Within rev-vdW-DF2, an adlayer of atomic Al on Rh(100) (1.16 nm² cell) (remark: not checked against measurements) is found to have a mean formation energy per adsorbate (0.9 per nm², against Al(s)) of -1.77 eV, a mean formation energy per adsorbate (3.4 per nm², against Al(s)) of -1.74 eV, a mean formation energy per adsorbate (5.2 per nm², against Al(s)) of -1.71 eV, a mean formation energy per adsorbate (6.9 per nm², against Al(s)) of -1.72 eV, a mean formation energy per adsorbate (8.6 per nm², against Al(s)) of -1.68 eV and a mean formation energy per adsorbate (10.3 per nm², against Al(s)) of -1.61 eV.